Task: estimate the ωB97M-V//r2SCAN+rVV10 with a CCSD(T) cluster correction result for the reaction Si2H6(g) + H* → SiH3* + SiH4(g) (exchange with a surface group; the molecule's Si atom gives one of its own H atoms to the leaving group, and takes the surface's) at a surface Si atom on hydrogen-covered silicon (111) surface (A = 1.15 nm² per surface cell) (remark: not checked against measurements; a higher saddle may lie on the way).
Answer: activation barrier relative to the adsorbed state 1.83 eV, TS energy vs. separated reactants 1.57 eV, reverse barrier from the adsorbed products 2.11 eV and Ea,overall incl. desorption (largest energy increase from any state to a later one) 1.83 eV